Crystal  Symmetry  Functional  Calculated lowest direct bandgap [eV]
CaWO4  I41/a  WC  4.005
InB2N3  P63/m  DFT-r2SCAN  2.498